Simulation summary

YLiCs2I6 [Fm-3m, no. 225], [110] axis strained by +2%, remaining dimensions unchanged; HSE06 hybrid DFT; calculated band gap: 4.07 eV
Pt2NiCo4Ru [R-3m, no. 166]; r2SCAN meta-GGA; calculated band gap: 0.00 eV
Sn5S2Se2Te [R3m, no. 160], (10-10) biaxial strain, ε∥ = +1.6%, ε⊥ = 0; r2SCAN meta-GGA; calculated band gap: 0.28 eV
AgPt4Ca2Sb3 [P-4m2, no. 115]; r²SCAN+rVV10; calculated band gap: 0.00 eV
RuV2 [I4/mmm, no. 139]; r2SCAN meta-GGA; calculated band gap: 0.00 eV
Ni5Al [Pmmn]; HISS (remark: doubtful: it relaxed to a cell whose proportions differ from the given one's by over 8%); calculated band gap: 0.00 eV
Cd2HgS2Te [P3m1, no. 156]; HSE03; calculated band gap: 0.00 eV
CdLa3O4 [R-3m, no. 166], at the lattice parameters of Cm3CdO4; HISS; calculated band gap: 0.00 eV